Computed values

We ran r2SCAN meta-GGA on Be₆O₈Si (Pmn2₁) and found that its shear modulus is 130 GPa and its elastic modulus (E) is 314 GPa.

We ran r2SCAN meta-GGA on Ir₄Pt (R3̄m) and found that its V/N is 14.4 Å³/atom.

When ordered Cd₀.₇₅Zn₀.₂₅S (I4̄2m) is calculated with r2SCAN meta-GGA, the V/N is 23.8 Å³/atom.

We ran r2SCAN meta-GGA on GeHfTe (P4/nmm) and found that its compression modulus is 40 GPa.

When CaMgNaOSb (Pmmm) is calculated with r2SCAN+rVV10, the magnetization M is 0.00 μB per atom.

We ran AMSET without the carriers' screening of phonons (r2SCAN's bands fitted to HSE06's, with spin-orbit coupling) on Cu2MgGeTe4 (I-42m) and found that its hole mobility at 600 K (AMSET) is 145 cm² V⁻¹ s⁻¹, its AMSET-calculated p-type power factor maximized over carrier concentration at 600 K is 34.2 μW/(cm K²), its p-type Seebeck coefficient S (10¹⁹ cm⁻³, 600 K, AMSET) is 353 μV/K, its dimensionless figure of merit at 600 K, optimized over hole concentration, for an assumed phonon thermal conductivity is 1.17, its μh (AMSET, 600 K, second-best axis) is 135 cm² V⁻¹ s⁻¹ and its 1/τ_POP (holes, pure crystal, 600 K) is 22.0 per ps.

We ran r2SCAN meta-GGA on AlAs₂Cs₂Ir₂Se₂ (P4̄m2) and found that its E_form is -0.88 eV per atom.

When ordered Hf₀.₁₂₅Zr₀.₈₇₅N (Fm3̄m) is calculated with r2SCAN meta-GGA, the V/N is 12.0 Å³/atom.

We ran r2SCAN meta-GGA on ordered Ge₀.₁₂₅Si₀.₈₇₅C (Pmm2) and found that its r2SCAN-calculated ε_inf is 6.65.

We ran r2SCAN meta-GGA on CN₂Nb₄ (Cmmm) and found that its E_form is -0.98 eV per atom.

We ran r2SCAN meta-GGA on L12 CoPt₃ and found that its computed band gap is 0.00 eV.

When K₂LaS₄Sb (C2) (no spin) is calculated with r2SCAN+rVV10, the shear modulus is 18.8 GPa and the elastic modulus (E) is 48.5 GPa.